{"compound": "an extra Sn atom in amorphous WN", "system": "relaxed from the largest voids, mean over sites", "method": "RPBE on r2SCAN geometries", "remark": "the same calculation in r2SCAN missed its lab check; a learned potential made the glass; other atoms move most in some hops; an estimate, as the glass settled further at some sites; the glass settled further at some sites; single hops understate the barrier to diffusion", "solution energy at the transition state of the lowest-barrier hop (bulk Sn reference) [eV]": 3.70}